Computed values

## La₂MgZrO₆ (No. 14)
HSE06 results
calculated least direct gap: 5.94 eV

## Zr₂SnO₅ (No. 14)
r2SCANh results
calculated least direct gap: 3.34 eV
calculated band gap with spin-orbit coupling: 3.16 eV
density: 6.15 g/cm³
energy above competing phases: 42 meV/atom

## MgFeRu₃Os₂Al₂Si₇ (No. 2)
HSE06 results
calculated least direct gap: 0.92 eV
calculated band gap with spin-orbit coupling: 0.83 eV

## NaLiGd₂Mg₂Si₂O₈F₄ (No. 142)
HSE06 results
calculated least direct gap: 6.46 eV